Calculations on a neutral antimony antisite on the arsenic site (site 5 of 5) in ordered In0.75Ga0.25As0.625Sb0.375 (space group Cm) (32-atom cell, from the pure elements) with SevenNet-0 (machine-learned potential) yield a ΔE_f of 0.33 eV.
Calculations on a neutral lithium interstitial in Sr2Zn2Sb2O (space group P6_3/mmc) (42-atom cell, from the pure elements) with GGA-PBEsol yield a ΔE_f of -0.06 eV.